## BNb₂Ru₆ (111) surface in #225, t_film = 13.6 Å
BEEF-vdW results
density of electronic states g(E) within roughly 0.2 eV on either side of the Fermi level: 0.972 states/eV per atom

## cotunnite HfO₂ in #62, Sr substitutional on Hf (SrHf), site fraction 1/16
vdW-DF-cx results
net μ_spin per cell: 2 Bohr magnetons
maximum local spin moment: 0.402 Bohr magnetons

## TiTaWAl in F-43m, Sc substituting for Ti, 1 in 8
r²SCAN+SOC results
substitution energy E_sub: 0.35 eV

## IrSiTa in #62, Sb substitutional on Si (SbSi), site fraction 1/8
r²SCAN results
density of electronic states g(E) within roughly 0.4 eV on either side of the Fermi level: 0.320 states/eV per atom